Calculated properties

With transition-state theory on rev-vdW-DF2 with r2SCAN+rVV10's prefactor, we obtain for a Mo monomer on bare GaN(10-10) (remark: the same calculation in r2SCAN+rVV10 missed its lab check on barriers; the adatom is metastable, as it's lower once it enters or rearranges the surface; assumes that the spin changes freely along the path) a hopping rate per path in the second easiest direction at 25 °C of 3.3e-26 s⁻¹, a hopping rate per path in the second easiest direction at 100 °C of 2.3e-18 s⁻¹, a hopping rate per path in the second easiest direction at 250 °C of 2e-09 s⁻¹ and a hopping rate per path in the second easiest direction at 400 °C of 0.00018 s⁻¹.

With transition-state theory on r2SCAN+rVV10, we obtain for a single W adatom on Cu(110) (remark: this method missed its lab check on barriers; the adatom is metastable, as it's lower once it enters or rearranges the surface; functionals disagree on its spin) a hopping rate per path in the second easiest direction at 25 °C of 2e-17 s⁻¹, a hopping rate per path in the second easiest direction at 100 °C of 1.5e-11 s⁻¹, a hopping rate per path in the second easiest direction at 250 °C of 7.2e-05 s⁻¹ and a hopping rate per path in the second easiest direction at 400 °C of 0.37 s⁻¹.